Crystal  Case  Functional  Remark  Net Mo growth per cycle (400 °C) [atoms/nm²]
thermal ALD of Mo on Mo(110) from Mo(N(CH3)2)4, then O2, then CH3OH  doses: 10 Pa for 2 s then 100 Pa for 10 s then 100 Pa for 10 s, with 5 s purges  a mean-field microkinetic model on rev-vdW-DF2 (worse than guessing on published processes)  this model missed its lab check; the model has no sink for the precursor's carbon, so any that stays limits growth; saturation is unsure, as dense layers rebuild the surface; no growth of Mo; that may be false, as this functional puts deposition too far uphill  0.011